First-principles data

WC gives Ga substituting for Si in WCoGe2Si2 (P4/mmm) (12.5% Ga) an electronic DOS in a window of about ±0.4 eV centered on the Fermi energy of 0.321 states/eV per atom.
SCAN+rVV10 predicts that CuIn (C2/m) has an electronic DOS in a window of about ±0.4 eV centered on the Fermi energy of 0.226 states/eV per atom.
r²SCAN gives orthorhombic LuMn2C2 (Fddd, no. 70) an electronic DOS in a window of about ±0.4 eV centered on the Fermi energy of 0.678 states/eV per atom.
r²SCAN predicts that a tantalum substitutional on niobium in trigonal NbWV2S8 (P3m1, no. 156) (1 out of 4) has an electronic DOS in a window of about ±0.4 eV centered on the Fermi energy of 0.254 states/eV per atom, a spin polarization P close to the Fermi level of -39.20 %, a M_tot per cell of 10.64 Bohr magnetons and a largest atomic spin magnetic moment of 0.973 Bohr magnetons.
r²SCAN gives an iridium substitutional on platinum (site 2 of 4) in tetragonal Sc2NbPt9 (P4/mmm, no. 123) (1 out of 18) an electronic DOS in a window of about ±0.4 eV centered on the Fermi energy of 0.425 states/eV per atom.
PBEsol gives a tungsten substitutional on titanium in trigonal ScTiIr (P31m, no. 157) (1 out of 9) an electronic DOS in a window of about ±0.4 eV centered on the Fermi energy of 1.004 states/eV per atom.
HSE06 gives a fluorine substitutional on oxygen (next to 1 Ir) in tetragonal Ba2IrO4 (I4/mmm, no. 139) (1 out of 20) an electronic DOS in a window of about ±0.4 eV centered on the Fermi energy of 0.322 states/eV per atom.
optPBE-vdW predicts that tetragonal Sr4In2Au6Sn7Ge (I-42m, no. 121) has an electronic DOS in a window of about ±0.4 eV centered on the Fermi energy of 0.336 states/eV per atom.